Computed values

AsCuSc2Se2 in R3m (wavelength: 248) was studied in hybrid DFT (HSE06), where its index of refraction at λ = 248 nm (HSE06) equals 2.35 and its HSE06 birefringence at 248 nm equals 0.154. Within hybrid DFT (HSE06), ClCuPb4Se4 in P3m1 (wavelength: 248) is found to have an index of refraction at λ = 248 nm (HSE06) of 1.49 and a HSE06 birefringence at 248 nm of 0.080. MnZnAl2Sb2Te2 in R3m (wavelength: 248) was studied in hybrid DFT (HSE06), where its index of refraction at λ = 248 nm (HSE06) equals 2.72 and its HSE06 birefringence at 248 nm equals 0.454. Within hybrid DFT (HSE06), Al4As2MnP2Se in Imm2 (wavelength: 248) is found to have an index of refraction at λ = 248 nm (HSE06) of 3.72 and a HSE06 birefringence at 248 nm of 0.207. Within hybrid DFT (HSE06), wurtzite ZnSe in P63mc (wavelength: 248) is found to have an index of refraction at λ = 248 nm (HSE06) of 3.42 and a HSE06 birefringence at 248 nm of 0.277.